Computed values

Ge(100)-(2×1) surface with all dimers doubly occupied by H (one per dimer atom), recoil ejection of GeH from the surface, one trajectory following a 7.703 eV kick to the entire GeH group, 25° from the outward normal at a random open azimuth, 3 Ge-Ge bonds to the surface, Ge 1.45 Å beneath the uppermost atom, cell area 1.28 nm², 0 K; r2SCAN molecular dynamics; atomic-sphere magnetic moment of the GeH group at t = 13.2 fs 0.00 Bohr magnetons; atomic-sphere magnetic moment of the GeH group at t = 28.33 fs 0.00 Bohr magnetons; atomic-sphere magnetic moment of the GeH group at t = 45.68 fs 0.08 Bohr magnetons; atomic-sphere magnetic moment of the GeH group at t = 69.37 fs 0.16 Bohr magnetons; atomic-sphere magnetic moment of the GeH group at t = 99.1 fs 0.34 Bohr magnetons; atomic-sphere magnetic moment of the GeH group at t = 134.16 fs 0.32 Bohr magnetons